compound  space group  system  functional  remark  result
CH2N(ads) → HCN(ads) + H(ads) on Si-terminated Mo3Si(110)  -  -  r2SCAN+rVV10//rev-vdW-DF2  not checked against measurements  energy change of the surface reaction, each species adsorbed on its own 0.60 eV
Si (elemental silicon)  Fd-3m, no. 227  (111) cleavage with As replacing Si atoms at the fracture plane, 1.95 As per nm² or 1 per 4 primitive cells of the plane, neutral cell, cut between atomic planes 2.36 Å apart  DFT-r2SCAN  not checked against measurements  change in work of separation per As solute atom vs. the undoped crystal, without surface relaxation -1.63 eV; critical cleavage stress σ_c for rigid separation 19.1 GPa; relative change in cohesive strength (peak traction) vs. the pure crystal -14.0 %
gas-phase abstraction WH2Cp2 + OH → WHCp2 + H2O  -  -  ωB97X-D3(BJ)  -  partial atomic charge (Hirshfeld) on W in product 1 0.20 e; O-H distance (new bond, second product) 0.96 Å; Mayer bond index for the O-H bond formed in the second product 1.00; charge on the oxygen centre in the second product by Hirshfeld partitioning -0.33 e
4H-carborundum  P63mc, no. 186  point defect W_Si, 4H polytype, charge -1, spin 3/2, on the hexagonal site of Si, about C3v symmetry  DFT-HSE06  -  net unpaired spin on all carbon atoms combined 0.58 electrons; net unpaired spin on all silicon atoms combined 0.76 electrons; net unpaired spin on all tungsten atoms combined 1.66 electrons
gaseous BMe(NMe2)2  -  name: bis(dimethylamino)(methyl)borane  binary-encounter-Bethe (BEB) theory on Hartree-Fock orbitals with an ωB97M-V threshold  not checked against measurements  peak total electron-impact ionisation cross-section 20.2 Å²; peak position of the electron-impact ionization cross section 76 eV
bare TiN(100) versus amorphous SiO2 with 4.1 OH per nm²  -  initial uptake of pentakis(dimethylamido)tantalum with no inhibitor, precursor at 10 Pa  transition-state theory on optB88-vdW//r2SCAN+rVV10 (no better than guessing on published processes)  r2SCAN+rVV10 missed its lab check on sticking probabilities; first steps on ideal surfaces, not a film's selectivity; one patch of a glass that a learned potential made; the limits are for a further step that takes 1 s or no time; the slab has a lower form; this approach missed its lab check on selectivity  lower bound on log10 of the TiN(100):SiO2 uptake-rate ratio at 150 °C -3.9; lower bound on log10 of the TiN(100):SiO2 uptake-rate ratio at 250 °C -7.4; lower bound on log10 of the TiN(100):SiO2 uptake-rate ratio at 350 °C -9.7; upper limit of log10 of the uptake rate on TiN(100) over that on SiO2 at 150 °C 0.0; upper limit of log10 of the uptake rate on TiN(100) over that on SiO2 at 250 °C -2.6; upper limit of log10 of the uptake rate on TiN(100) over that on SiO2 at 350 °C -3.6
gaseous TaF5  -  name: tantalum pentafluoride  ωB97X-D3(BJ)  -  minimum Ta–F distance between central atom and ligand 1.850 Å; longest Ta–F distance from the central atom to a ligand 1.879 Å; smallest fluorine–tantalum–fluorine angle 90 deg; widest F–Ta–F angle 180 deg
atomic fluorine on an amorphous Ta2O5 surface with 4.7 OH groups per nm²  -  coverage 0.79 per nm²  RPBE-D3//r2SCAN+rVV10  not checked against measurements; one small patch, and a learned potential made the glass; the surface is metastable, as it has a lower form  adsorption energy (negative if bound) -2.51 eV; E(adsorbate/surface) − E(surface) − ½E(F2) -1.53 eV
Ca-Ti co-doped wurtzite AlN with 8.33% Ca and 8.33% Ti on the cation sites  -  (0001) film at -3% biaxial strain, one quasi-random Al40Ca4Ti4N48 cell  DFT-PBEsol  not checked against measurements  c-axis longitudinal acoustic velocity with piezoelectric stiffening 10.23 km s⁻¹
amorphous In-Zn-O with In:Zn = 1:1  -  O atom (bonded to 1 In and 3 Zn; 3.38 Å from the defect) at an O vacancy (charge +2; the missing O was bonded to 3 In; nearest metals In at 1.9 Å, In at 2.1 Å, In at 2.6 Å, Zn at 2.9 Å and Zn at 3.3 Å)  DFT-r2SCAN  not checked against measurements; a learned potential made the glass; without the cell's charged background, about 0.2 eV higher per unit of positive charge; with the core hole its sign may differ  O 1s BE shift (initial state only) vs. mean O BE of the defect-free film 0.17 eV; initial-state ΔBE(O 1s) vs. the same atom without the defect 0.10 eV
gas-phase EI fragmentation NiCl2(PH3) + e⁻ → [NiCl(PH3)]⁺ + Cl + 2e⁻  -  -  CCSD(T)//ωB97X-D3(BJ)  not checked against measurements  thermodynamic threshold (T = 0 K) 11.26 eV
gaseous Al(AsH3)  -  name: (arsine)aluminium  B2GP-PLYP-D3(BJ)//ωB97X-D3(BJ)  not checked against measurements  vertical IP 5.45 eV; adiabatic ionization energy 5.34 eV; EA_v 0.29 eV; EA (adiabatic) 0.43 eV; anion vertical detachment energy 0.53 eV